First-principles data

Crystal; Symmetry; Theory; Shear modulus [GPa]; Young's modulus [GPa]
Sn2ZnCa2O7; Cmc2_1, orthorhombic; r2SCAN+rVV10; 68; 177